First-principles data

| formula | space group | system | method | resistivity–mean free path product for transport along a, constant-λ approximation [×10⁻¹⁶ Ω m²] | product of bulk resistivity and electron mean free path for current along c, with constant mean free path [×10⁻¹⁶ Ω m²] | resistivity × mean free path (constant MFP, based on direction-averaged conductivity) [×10⁻¹⁶ Ω m²] |
|---|---|---|---|---|---|---|
| Mg2Ni3P | R-3m | r2SCAN-relaxed structure | HSE06 | 15.4 | 6.93 | 11.0 |